Simulation summary

When a surface Hf atom (bonded to 4 O and 2 F, and to F of the adsorbate; 1.0 Å below the adsorbate-free surface's top heavy atom) beside reacted ClF3 (split into ClF2 (on O) and F (on Hf)) on fluorinated monoclinic HfO2(001), with 7.6 bridging F per nm² (coverage 0.95 per nm²) is calculated with PBEsol ΔSCF on r2SCAN+rVV10 geometries (remark: its lab check passed, but had no case like this; one of several forms of this termination; the surface is metastable, as it has a lower form; its calibration, in a metal, may not carry over; other products may be lower; less sure for a transition metal in a compound), the core-level Hf 4f7/2 binding energy (from the vacuum level of the adsorbate-free surface, calibrated to one measured line) is 22.51 eV.